DFT results

AuCu2AsS4 (P-42m) by RPBE => electronic density of states near the Fermi level (within about 0.4 eV) 0.441 states/eV per atom